First-principles data

Formula  Case  Theory  Remark  C_Q(¹¹⁵In) [MHz]
a-InGaZnO4 at a low density of 5.24 g/cm³  In atom (bonded to 6 O at 2.10 to 2.38 Å), sample 5, generated by quenching, no defect introduced  r2SCAN with semicore states  such values missed their lab check, which had only other elements; a learned potential made the glass; the sign means little, as η is near 1  -204